{"formula": "GaIn2Sc2N5", "sg": "R3m, rhombohedral", "xc": "DFT (r2SCAN)", "computed band-gap energy [eV]": 1.45}